crystal, symmetry, system, functional, remark, result
La3ScO6, R-3, "-1.5% biaxial strain in the (11-20) plane, other dimensions held", PET-OMAD-S (machine-learned potential), -, "energy relative to the unstrained cell 5.621 meV/atom; mean in-plane stress, positive in tension -3.846 GPa"
Sn3S2Se, "P-3m1, #164", strained +5.4% in shear between [0001] and [1-100], MACE-MPA-0 (machine-learned potential), -, energy relative to the unstrained cell 8.148 meV/atom; shear stress 1.884 GPa
quartz (silicon(IV) oxide), "P3_221, #154", -3.6% axial strain in the [0001] direction, non-SCC DFTB (tight binding), -, "energy relative to the unstrained cell 3.577 meV/atom; uniaxial stress, positive in tension -2.636 GPa"
In3GaSe3S, -, "sheet, -1.2% biaxial strain in its plane", MACE-MPA-0 (machine-learned potential), -, "energy relative to the unstrained cell 2.462 meV/atom; mean in-plane stress, positive in tension -0.979 N/m"
CaCO3 (calcium carbonate), "Pnma, #62", +1.6% biaxial (001) strain at constant perpendicular cell length, DFT (PBEsol), -, "energy relative to the unstrained cell 3.127 meV/atom; mean in-plane stress, positive in tension 2.753 GPa"
MoSe2 (molybdenum(IV) selenide), -, "isolated sheet, both in-plane lattice constants changed by -3%", DFT (PBEsol), -, "energy relative to the unstrained cell 27.52 meV/atom; mean in-plane stress, positive in tension -4.904 N/m"
θ-aluminum(III) oxide, -, strained +2.25% in shear between [001] and [010], vdW-DF2, -, energy relative to the unstrained cell 0.859 meV/atom; shear stress 1.193 GPa
SnCSi6, "P-42m, #111", "under uniaxial strain of +2.25% in the [001] direction, other dimensions fixed", DFT-LDA, -, "energy relative to the unstrained cell 4.226 meV/atom; uniaxial stress, positive in tension 3.238 GPa"
hcp Ag, P63/mmc, -2% biaxial strain in the (0001) plane, r2SCAN meta-GGA, doubtful, energy relative to the unstrained cell 8.606 meV/atom
antiperovskite InY3C, -, (110) in-plane biaxial strain of -1.2%, DFT (PBEsol), -, "energy relative to the unstrained cell 4.508 meV/atom; mean in-plane stress, positive in tension -2.423 GPa"
Ga2MgS2Se2, "C2, #5", +2.25% biaxial (001) strain at constant perpendicular cell length, CHGNet 0.3.0 (machine-learned potential), -, "energy relative to the unstrained cell 4.312 meV/atom; mean in-plane stress, positive in tension 1.121 GPa"
Ge3HfO8, "Immm, #71", -1.5% axial strain in the [010] direction, PET-MAD-S 1.6 (machine-learned potential), -, "energy relative to the unstrained cell 2.649 meV/atom; uniaxial stress, positive in tension -5.724 GPa"
B20 cobalt monosilicide, "P2_13, #198", (001) in-plane biaxial strain of -0.5%, GFN1-xTB (tight binding), -, "energy relative to the unstrained cell 0.616 meV/atom; mean in-plane stress, positive in tension -1.769 GPa"
Nb4Ta2C3, "P-3m1, #164", +1.5% axial strain in the [1-100] direction, rev-vdW-DF2, -, "energy relative to the unstrained cell 3.072 meV/atom; uniaxial stress, positive in tension 4.494 GPa"
ordered Hf0.4Zr0.6N, "R-3m, #166", +3% biaxial (0001) strain at constant perpendicular cell length, PET-MAD-S 1.6 (machine-learned potential), -, "energy relative to the unstrained cell 31.43 meV/atom; mean in-plane stress, positive in tension 13.40 GPa"
ordered Sn0.2Si0.8C, "I-4m2, #119", +1.5% biaxial (001) strain at constant perpendicular cell length, MACE-MPA-0 (machine-learned potential), -, "energy relative to the unstrained cell 6.837 meV/atom; mean in-plane stress, positive in tension 6.115 GPa"